Task: estimate the r2SCAN result for a H_i center in m-HfO2 (net spin 1 μB at charge 0 and 0 μB at charge -1) (remark: one charge is never the lowest (negative U)).
Answer: offset ΔQ of the potential energy curve minima for charge states 0 and -1 3.58 amu^½ Å and maximum displacement of any atom between the q = 0 and q = -1 geometries 0.52 angstrom

Q: What does HISS give for a Rh_Si center in beta-Si3N4 (net spin 2 μB at charge -1 and 3 μB at charge -2)?
A: The offset ΔQ of the potential energy curve minima for charge states -1 and -2 is 1.73 amu^½ Å and the maximum displacement of any atom between the q = -1 and q = -2 geometries is 0.18 angstrom.